Q: What does DFT (r2SCAN) give for WPd6Au (P4/mmm, no. 123)?
A: The first-neighbor distance r(Pd–Pd) is 2.70 Å, the shortest W–Pd bond length is 2.70 Å and the shortest Pd–Au bond length is 2.78 Å.

Task: estimate the DFT (r2SCAN) result for NaCe3GeS7 (P6_3, no. 173).
Answer: conduction-band effective mass 26.00 m_e

Task: estimate the DFT (r2SCAN) result for L12 ytterbium trialuminide.
Answer: plasma energy ħω_p 4.27 eV, Fermi velocity v_F (rms) 5.32 ×10⁵ m/s and ρλ 14.9 ×10⁻¹⁶ Ω m²

Q: What does r²SCAN+rVV10 give for SrCaNiSi (R3m, no. 160)?
A: The L* (CIELAB colour) is 76, the a* (CIELAB colour) is 5, the color parameter b* is 1 and the CIELAB chroma C* is 5.